Calculated properties

decomposition of surface-bound Zn(C2H5)2Cl to surface-bound Zn(C2H5)2 and chlorine adatom on Ru(0001) / rev-vdW-DF2 (remark: a reactant or product has no intact minimum; further bonds break past the saddle) / length of the breaking Zn-Cl bond in the transition state: 2.65 Å / magnitude of the imaginary frequency at the transition state in the rigid-slab approximation: 98 cm^-1 / net QTAIM charge on the adsorbate in the transition state: -0.44 e / zero-point energy correction to the forward activation energy: 0.00 eV